Relaxed structures from a DFT study of CH3CH(CH3)NH2 adsorbed on Al-terminated Ni2Al3(10-11)

They can include metastable forms and reference structures, such as a clean host or a free molecule. Learned potentials proposed many of the starting structures, and made any amorphous part.

A slab (Al60C3H9NNi30), relaxed in rev-vdW-DF2 with the first 50 atoms held:
103
Lattice="11.7163 0 0 -5.5533 10.3166 0 0 0 27.5" pbc="T T F"
Al 5.361 1.13 6
Al 1.908 3.193 6
Al -1.546 5.256 6
Al 6.716 7.32 6
Al 3.262 9.383 6
Al 2.685 0.572 6.108
Al 8.154 1.882 6.054
Al -0.769 2.635 6.108
Al 4.7 3.946 6.054
Al 7.493 4.698 6.108
Al 1.246 6.009 6.054
Al 4.039 6.762 6.108
Al -2.208 8.072 6.054
Al 0.585 8.825 6.108
Al 6.055 10.136 6.054
Ni 9.837 0.777 7.418
Ni 6.383 2.841 7.418
Ni 2.929 4.904 7.418
Ni -0.524 6.967 7.418
Ni -3.978 9.031 7.418
Ni 7.162 0.221 7.528
Ni 3.708 2.284 7.528
Ni 0.254 4.348 7.528
Ni -3.2 6.411 7.528
Ni 5.063 8.474 7.528
Al 2.598 0.427 8.839
Al -0.856 2.49 8.839
Al 7.407 4.553 8.839
Al 3.953 6.617 8.839
Al 0.499 8.68 8.839
Al 5.391 1.179 8.892
Al 8.184 1.932 8.946
Al 1.937 3.243 8.892
Al 4.73 3.995 8.946
Al -1.517 5.306 8.892
Al 1.276 6.059 8.946
Al 6.746 7.369 8.892
Al -2.178 8.122 8.946
Al 3.292 9.433 8.892
Al 6.085 10.185 8.946
Ni 7.074 0.074 10.257
Ni 3.62 2.138 10.257
Ni 0.166 4.201 10.257
Ni -3.287 6.264 10.257
Ni 4.975 8.328 10.257
Ni 0.945 1.582 10.366
Ni 9.207 3.645 10.366
Ni 5.753 5.708 10.366
Ni 2.299 7.771 10.366
Ni -1.155 9.835 10.366
Al 8.108 1.794 11.637
Al 4.644 3.866 11.646
Al -2.253 7.987 11.644
Al 5.998 10.054 11.635
Al 2.61 0.449 11.709
Al -0.837 2.521 11.727
Al 7.422 4.573 11.71
Al 1.189 5.911 11.682
Al 3.96 6.629 11.709
Al 0.508 8.694 11.709
Al 5.418 1.221 11.769
Al 1.97 3.282 11.764
Al -1.496 5.357 11.753
Al 6.769 7.412 11.768
Al 3.308 9.461 11.789
Ni 0.827 1.391 13.186
Ni 9.096 3.449 13.191
Ni 5.66 5.524 13.184
Ni 2.189 7.587 13.188
Ni -1.27 9.664 13.186
Ni 9.88 0.849 13.273
Ni 6.423 2.934 13.27
Ni 2.947 5.008 13.299
Ni -0.446 7.037 13.293
Ni -3.916 9.112 13.266
Al 7.97 1.592 14.406
Al 1.841 3.2 14.449
Al 4.513 3.691 14.417
Al -1.511 5.205 14.424
Al 4.121 6.848 14.44
Al -2.348 7.79 14.411
Al 0.625 8.931 14.443
Al 5.887 9.836 14.402
Al 2.713 0.659 14.463
Al 5.323 1.133 14.474
Al -0.751 2.66 14.5
Al 7.555 4.762 14.468
Al 6.74 7.287 14.473
Al 3.244 9.352 14.51
Al 1.137 5.846 14.629
N 1.474 6.234 16.639
H 2.144 7.02 16.59
H -0.393 7.125 16.948
H 2.003 5.442 17.03
H -0.592 4.654 17.331
C 0.354 6.6 17.573
C -0.269 5.332 18.136
H 1.287 8.459 18.214
H -1.147 5.582 18.747
C 0.852 7.549 18.656
H 0.453 4.794 18.774
H 1.617 7.064 19.284
H 0.019 7.854 19.306

A slab (Al60C3H9NNi30), relaxed in rev-vdW-DF2 with the first 50 atoms held:
103
Lattice="11.7163 0 0 -5.5533 10.3166 0 0 0 27.5" pbc="T T F"
Al 5.361 1.13 6
Al 1.908 3.193 6
Al -1.546 5.256 6
Al 6.716 7.32 6
Al 3.262 9.383 6
Al 2.685 0.572 6.108
Al 8.154 1.882 6.054
Al -0.769 2.635 6.108
Al 4.7 3.946 6.054
Al 7.493 4.698 6.108
Al 1.246 6.009 6.054
Al 4.039 6.762 6.108
Al -2.208 8.072 6.054
Al 0.585 8.825 6.108
Al 6.055 10.136 6.054
Ni 9.837 0.777 7.418
Ni 6.383 2.841 7.418
Ni 2.929 4.904 7.418
Ni -0.524 6.967 7.418
Ni -3.978 9.031 7.418
Ni 7.162 0.221 7.528
Ni 3.708 2.284 7.528
Ni 0.254 4.348 7.528
Ni -3.2 6.411 7.528
Ni 5.063 8.474 7.528
Al 2.598 0.427 8.839
Al -0.856 2.49 8.839
Al 7.407 4.553 8.839
Al 3.953 6.617 8.839
Al 0.499 8.68 8.839
Al 5.391 1.179 8.892
Al 8.184 1.932 8.946
Al 1.937 3.243 8.892
Al 4.73 3.995 8.946
Al -1.517 5.306 8.892
Al 1.276 6.059 8.946
Al 6.746 7.369 8.892
Al -2.178 8.122 8.946
Al 3.292 9.433 8.892
Al 6.085 10.185 8.946
Ni 7.074 0.074 10.257
Ni 3.62 2.138 10.257
Ni 0.166 4.201 10.257
Ni -3.287 6.264 10.257
Ni 4.975 8.328 10.257
Ni 0.945 1.582 10.366
Ni 9.207 3.645 10.366
Ni 5.753 5.708 10.366
Ni 2.299 7.771 10.366
Ni -1.155 9.835 10.366
Al 8.098 1.8 11.636
Al 4.653 3.859 11.638
Al 1.191 5.928 11.647
Al 6.01 10.052 11.64
Al 2.606 0.441 11.709
Al -0.843 2.512 11.71
Al 7.426 4.587 11.729
Al 3.967 6.635 11.709
Al -2.267 7.976 11.681
Al 0.506 8.692 11.707
Al 5.408 1.21 11.785
Al 1.963 3.284 11.77
Al -1.483 5.347 11.759
Al 6.765 7.42 11.756
Al 3.315 9.475 11.769
Ni 0.828 1.406 13.194
Ni 9.089 3.454 13.183
Ni 5.644 5.513 13.193
Ni 2.205 7.587 13.184
Ni -1.261 9.652 13.19
Ni 9.895 0.859 13.265
Ni 6.425 2.915 13.271
Ni 2.967 4.999 13.273
Ni -0.507 7.071 13.29
Ni -3.901 9.102 13.294
Al 2.728 0.676 14.444
Al 7.987 1.59 14.405
Al 4.515 3.656 14.407
Al -1.618 5.265 14.44
Al 1.056 5.756 14.421
Al 6.763 7.262 14.432
Al 0.66 8.906 14.442
Al 5.899 9.836 14.397
Al 5.346 1.101 14.504
Al -0.742 2.723 14.463
Al 1.868 3.196 14.475
Al 7.509 4.715 14.51
Al 4.107 6.835 14.464
Al 3.272 9.355 14.475
Al -2.307 7.928 14.624
N -1.937 8.116 16.655
H -1.18 7.43 16.787
H -1.504 9.039 16.817
H -4.166 9.588 17.006
H -3.698 7.136 17.213
C -3.013 7.869 17.677
C -3.764 9.165 17.94
H -3.104 9.917 18.404
H -4.608 8.983 18.62
H -1.893 6.324 18.723
C -2.417 7.267 18.943
H -1.705 7.963 19.414
H -3.212 7.047 19.67

A slab (Al60C3H9NNi30), relaxed in rev-vdW-DF2 with the first 50 atoms held:
103
Lattice="11.7163 0 0 -5.5533 10.3166 0 0 0 27.5" pbc="T T F"
Al 5.361 1.13 6
Al 1.908 3.193 6
Al -1.546 5.256 6
Al 6.716 7.32 6
Al 3.262 9.383 6
Al 2.685 0.572 6.108
Al 8.154 1.882 6.054
Al -0.769 2.635 6.108
Al 4.7 3.946 6.054
Al 7.493 4.698 6.108
Al 1.246 6.009 6.054
Al 4.039 6.762 6.108
Al -2.208 8.072 6.054
Al 0.585 8.825 6.108
Al 6.055 10.136 6.054
Ni 9.837 0.777 7.418
Ni 6.383 2.841 7.418
Ni 2.929 4.904 7.418
Ni -0.524 6.967 7.418
Ni -3.978 9.031 7.418
Ni 7.162 0.221 7.528
Ni 3.708 2.284 7.528
Ni 0.254 4.348 7.528
Ni -3.2 6.411 7.528
Ni 5.063 8.474 7.528
Al 2.598 0.427 8.839
Al -0.856 2.49 8.839
Al 7.407 4.553 8.839
Al 3.953 6.617 8.839
Al 0.499 8.68 8.839
Al 5.391 1.179 8.892
Al 8.184 1.932 8.946
Al 1.937 3.243 8.892
Al 4.73 3.995 8.946
Al -1.517 5.306 8.892
Al 1.276 6.059 8.946
Al 6.746 7.369 8.892
Al -2.178 8.122 8.946
Al 3.292 9.433 8.892
Al 6.085 10.185 8.946
Ni 7.074 0.074 10.257
Ni 3.62 2.138 10.257
Ni 0.166 4.201 10.257
Ni -3.287 6.264 10.257
Ni 4.975 8.328 10.257
Ni 0.945 1.582 10.366
Ni 9.207 3.645 10.366
Ni 5.753 5.708 10.366
Ni 2.299 7.771 10.366
Ni -1.155 9.835 10.366
Al 8.108 1.794 11.637
Al 4.645 3.865 11.646
Al -2.253 7.988 11.643
Al 5.998 10.054 11.635
Al 2.61 0.449 11.709
Al -0.837 2.522 11.728
Al 7.422 4.573 11.71
Al 1.189 5.911 11.682
Al 3.96 6.629 11.709
Al 0.507 8.693 11.706
Al 5.418 1.22 11.77
Al 1.97 3.282 11.764
Al -1.496 5.358 11.752
Al 6.769 7.412 11.768
Al 3.308 9.462 11.789
Ni 0.827 1.392 13.186
Ni 9.096 3.449 13.191
Ni 5.66 5.524 13.183
Ni 2.19 7.588 13.189
Ni -1.27 9.664 13.187
Ni 9.881 0.85 13.273
Ni 6.423 2.934 13.271
Ni 2.947 5.008 13.299
Ni -0.446 7.038 13.292
Ni -3.916 9.112 13.265
Al 7.969 1.589 14.405
Al 1.841 3.201 14.448
Al 4.514 3.692 14.417
Al -1.51 5.204 14.423
Al 4.121 6.846 14.442
Al -2.35 7.788 14.41
Al 0.629 8.935 14.437
Al 5.889 9.838 14.403
Al 2.712 0.659 14.464
Al 5.321 1.134 14.475
Al -0.751 2.659 14.503
Al 7.556 4.763 14.467
Al 6.739 7.288 14.473
Al 3.249 9.35 14.509
Al 1.137 5.849 14.629
N 1.476 6.224 16.641
H 2.216 6.946 16.597
H -0.307 7.282 16.911
H 1.924 5.391 17.048
H -0.732 4.844 17.323
C 0.381 6.702 17.554
C -0.362 5.503 18.123
H 1.467 8.48 18.183
C 0.947 7.619 18.631
H -1.223 5.839 18.717
H 0.299 4.912 18.78
H 1.656 7.077 19.277
H 0.136 8.007 19.265

A slab (Al60C3H9NNi30), relaxed in rev-vdW-DF2 with the first 50 atoms held:
103
Lattice="11.7163 0 0 -5.5533 10.3166 0 0 0 27.5" pbc="T T F"
Al 5.361 1.13 6
Al 1.908 3.193 6
Al -1.546 5.256 6
Al 6.716 7.32 6
Al 3.262 9.383 6
Al 2.685 0.572 6.108
Al 8.154 1.882 6.054
Al -0.769 2.635 6.108
Al 4.7 3.946 6.054
Al 7.493 4.698 6.108
Al 1.246 6.009 6.054
Al 4.039 6.762 6.108
Al -2.208 8.072 6.054
Al 0.585 8.825 6.108
Al 6.055 10.136 6.054
Ni 9.837 0.777 7.418
Ni 6.383 2.841 7.418
Ni 2.929 4.904 7.418
Ni -0.524 6.967 7.418
Ni -3.978 9.031 7.418
Ni 7.162 0.221 7.528
Ni 3.708 2.284 7.528
Ni 0.254 4.348 7.528
Ni -3.2 6.411 7.528
Ni 5.063 8.474 7.528
Al 2.598 0.427 8.839
Al -0.856 2.49 8.839
Al 7.407 4.553 8.839
Al 3.953 6.617 8.839
Al 0.499 8.68 8.839
Al 5.391 1.179 8.892
Al 8.184 1.932 8.946
Al 1.937 3.243 8.892
Al 4.73 3.995 8.946
Al -1.517 5.306 8.892
Al 1.276 6.059 8.946
Al 6.746 7.369 8.892
Al -2.178 8.122 8.946
Al 3.292 9.433 8.892
Al 6.085 10.185 8.946
Ni 7.074 0.074 10.257
Ni 3.62 2.138 10.257
Ni 0.166 4.201 10.257
Ni -3.287 6.264 10.257
Ni 4.975 8.328 10.257
Ni 0.945 1.582 10.366
Ni 9.207 3.645 10.366
Ni 5.753 5.708 10.366
Ni 2.299 7.771 10.366
Ni -1.155 9.835 10.366
Al 4.657 3.858 11.646
Al 1.19 5.926 11.637
Al -2.253 7.984 11.635
Al 6.001 10.056 11.644
Al 2.612 0.447 11.708
Al 8.096 1.785 11.682
Al -0.847 2.506 11.711
Al 7.414 4.565 11.708
Al 3.964 6.639 11.71
Al 0.517 8.71 11.726
Al 5.41 1.227 11.764
Al 1.962 3.286 11.768
Al -1.5 5.335 11.789
Al 6.772 7.411 11.768
Al 3.327 9.474 11.754
Ni 0.85 1.399 13.185
Ni 9.096 3.46 13.188
Ni 5.636 5.538 13.185
Ni 2.18 7.581 13.189
Ni -1.268 9.64 13.187
Ni 9.861 0.879 13.293
Ni 6.466 2.906 13.298
Ni 2.993 4.983 13.269
Ni -0.481 7.038 13.273
Ni -3.936 9.123 13.267
Al 5.397 1.075 14.448
Al -0.696 2.715 14.449
Al 4.564 3.66 14.418
Al 7.533 4.811 14.439
Al 1.081 5.711 14.406
Al -2.393 7.778 14.401
Al 3.201 9.388 14.427
Al 5.874 9.88 14.413
Al 2.748 0.639 14.463
Al 1.927 3.162 14.473
Al -1.561 5.223 14.509
Al 4.065 6.845 14.469
Al 6.675 7.325 14.474
Al 0.599 8.853 14.498
Al 8.059 1.708 14.63
N 8.26 2.188 16.637
H 8.743 3.101 16.587
H 9.754 0.765 16.982
H 7.321 2.392 17.009
H 1.962 10.026 17.37
C 8.995 1.289 17.592
C 8.026 0.268 18.169
H -1.317 2.833 18.214
C 9.699 2.111 18.665
H 7.263 0.765 18.792
H 3.013 9.866 18.8
H 10.274 1.453 19.331
H 8.97 2.666 19.278

A slab (Al60C3H9NNi30), relaxed in rev-vdW-DF2 with the first 50 atoms held:
103
Lattice="11.7163 0 0 -5.5533 10.3166 0 0 0 27.5" pbc="T T F"
Al 5.361 1.13 6
Al 1.908 3.193 6
Al -1.546 5.256 6
Al 6.716 7.32 6
Al 3.262 9.383 6
Al 2.685 0.572 6.108
Al 8.154 1.882 6.054
Al -0.769 2.635 6.108
Al 4.7 3.946 6.054
Al 7.493 4.698 6.108
Al 1.246 6.009 6.054
Al 4.039 6.762 6.108
Al -2.208 8.072 6.054
Al 0.585 8.825 6.108
Al 6.055 10.136 6.054
Ni 9.837 0.777 7.418
Ni 6.383 2.841 7.418
Ni 2.929 4.904 7.418
Ni -0.524 6.967 7.418
Ni -3.978 9.031 7.418
Ni 7.162 0.221 7.528
Ni 3.708 2.284 7.528
Ni 0.254 4.348 7.528
Ni -3.2 6.411 7.528
Ni 5.063 8.474 7.528
Al 2.598 0.427 8.839
Al -0.856 2.49 8.839
Al 7.407 4.553 8.839
Al 3.953 6.617 8.839
Al 0.499 8.68 8.839
Al 5.391 1.179 8.892
Al 8.184 1.932 8.946
Al 1.937 3.243 8.892
Al 4.73 3.995 8.946
Al -1.517 5.306 8.892
Al 1.276 6.059 8.946
Al 6.746 7.369 8.892
Al -2.178 8.122 8.946
Al 3.292 9.433 8.892
Al 6.085 10.185 8.946
Ni 7.074 0.074 10.257
Ni 3.62 2.138 10.257
Ni 0.166 4.201 10.257
Ni -3.287 6.264 10.257
Ni 4.975 8.328 10.257
Ni 0.945 1.582 10.366
Ni 9.207 3.645 10.366
Ni 5.753 5.708 10.366
Ni 2.299 7.771 10.366
Ni -1.155 9.835 10.366
Al 8.108 1.793 11.636
Al 4.649 3.867 11.639
Al -2.253 7.985 11.647
Al 6.001 10.053 11.638
Al 2.607 0.447 11.709
Al -0.834 2.523 11.729
Al 7.42 4.575 11.71
Al 1.189 5.911 11.681
Al 3.96 6.627 11.704
Al 0.506 8.694 11.709
Al 5.417 1.22 11.768
Al 1.974 3.284 11.756
Al -1.497 5.355 11.759
Al 6.768 7.412 11.771
Al 3.311 9.462 11.786
Ni 0.825 1.392 13.195
Ni 9.097 3.452 13.182
Ni 5.654 5.521 13.196
Ni 2.189 7.593 13.188
Ni -1.272 9.664 13.184
Ni 9.883 0.85 13.271
Ni 6.428 2.93 13.265
Ni 2.957 5.007 13.294
Ni -0.441 7.031 13.292
Ni -3.912 9.109 13.274
Al 7.979 1.603 14.407
Al 1.832 3.209 14.432
Al 4.508 3.661 14.395
Al -1.504 5.197 14.44
Al 4.115 6.862 14.431
Al -2.338 7.785 14.421
Al 0.618 8.924 14.447
Al 5.884 9.83 14.405
Al 2.72 0.669 14.463
Al 5.337 1.122 14.475
Al -0.762 2.656 14.511
Al 7.558 4.762 14.464
Al 6.742 7.284 14.476
Al 3.237 9.363 14.505
Al 1.171 5.857 14.624
N 1.167 6.253 16.66
H 0.179 6.497 16.818
H 1.695 7.127 16.812
H 3.64 5.205 16.938
H 1.344 4.243 17.21
C 1.589 5.22 17.667
C 3.091 5.31 17.887
H 3.366 6.278 18.338
H 3.424 4.509 18.561
H -0.285 5.297 18.773
C 0.797 5.381 18.959
H 0.998 6.359 19.425
H 1.077 4.597 19.677
